the gas-phase dissociation MoO2(NEt2) → MoO2 + NEt2 by ωB97M-V//ωB97X-D3(BJ) (remark: not checked against measurements) → ΔE_diss(0 K) 3.82 eV
surface reaction Mo(CH2CHCH2)2* + O* ⟶ Mo(CH2CHCH2)(CH2CHCH)* + OH* on the Mo(110) slab by RPBE//rev-vdW-DF2 (remark: this method puts whole depositions too far uphill) → energy change of the surface reaction, each species adsorbed on its own 0.84 eV
trimolybdenum silicide (Mo3Si) (Pm-3n), Mo lattice sites left vacant at random, 12.0 per 100 lattice sites, or 16% of the Mo sites by DFT (PBEsol) → theoretical density 8.28 g/cm3, volumetric strain with respect to the ideal crystal with an equal number of sites (error bar of at least 0.5 percentage points) -5.1 %
SiFI3 adsorbed on Si-terminated MnP-type RhSi(011) (axes b < a < c) by rev-vdW-DF2 (remark: this method missed its lab check; some starts fell apart, so it may be short-lived) → E_ads (negative if bound) -0.88 eV, formation energy relative to HF(g), SiH4(g), HI(g) and H2(g) -4.05 eV
Si2ON2 (Cmc21), interstitial Ni by hybrid DFT (HSE06) (remark: a lower state may be missing; this method missed its lab check) → highest stable charge state 2 e, lowest stable charge state -2 e
bare Ru(0001) slab, reaction HfCp(NMe2)3 → C11H22HfN3* + H* (by C-H scission; HfCp(NMe2)3 = (cyclopentadienyl)tris(dimethylamido)hafnium) at a full inhibitor layer of (dimethylamino)trimethylsilane (bound by SiMe3(NMe2) → SiC5H14N* + ½ H2; 1.9 per nm²), 1.57 nm² cell by optB88-vdW//r²SCAN+rVV10 (remark: not checked against measurements; an unconfirmed saddle; the inhibitors move aside, over an unknown barrier) → transition-state energy relative to the separated reactants 0.32 eV, activation barrier from the adsorbed state 0.87 eV, transition-state destabilization by the inhibitor (positive if raised), inhibited minus uninhibited surface at their respective best sites 2.49 eV
CHCCCH2CHCO adsorbed on Rh(211) by RPBE//rev-vdW-DF2 (remark: the same calculation in rev-vdW-DF2 missed its lab check) → formation energy relative to CH4(g), H2O(g) and H2(g) 8.21 eV
acid dissociation [Sn(C3H4N2)(H2O)3]²⁺ ⇌ [Sn(C3H4N2)(OH)(H2O)2]⁺ + H⁺ in water, ligand, in any protonation state: pyrazole by ωB97M-V/SMD//B3LYP-D4 with 12 explicit outer waters plus a DLPNO-CCSD(T) correction found without them (remark: the same calculation in ωB97M-V/SMD missed its lab check; the method's mean absolute error on like measurements is 1.9 log units) → −log Ka at 25 °C 1.3
CuAu-I GaAlAs2, Zr_Al, an ordered alloy by DD-RSH-CAM → minimum Zr–As interatomic distance in charge state +1 2.57 Å, off-centre displacement of the Zr atom at charge +1 0.03 Å, minimum Zr–As interatomic distance in charge state 0 2.60 Å, off-centre displacement of the Zr atom at charge 0 0.04 Å, minimum Zr–As interatomic distance in charge state -1 2.59 Å, off-centre displacement of the Zr atom at charge -1 0.06 Å
180° domain wall on the (21-30) plane in wurtzite Zn0.750Mg0.250O, an IDB* with a kink every 2½ cells, whose step moves those kinks, one random arrangement of 216 sites by HSE06 on r²SCAN+rVV10 geometries (remark: not checked against measurements) → σDW 152 mJ/m²
W2C (P-31m), Mo on W's site, rich limits set by the pure elements or spontaneous vacancies, ignoring other compounds by optB86b-vdW on r²SCAN geometries (remark: not checked against measurements) → Mo impurity formation energy in the W-rich limit, referenced to bulk Mo -0.23 eV, Mo impurity formation energy in the C-rich limit, referenced to bulk Mo -0.31 eV
TiTaN2 (I4_1/amd), V_N-mediated Co_N diffusion, an ordered alloy by DFT (r2SCAN) (remark: this method missed its lab check) → activation energy of diffusion at a fixed vacancy concentration 2.42 eV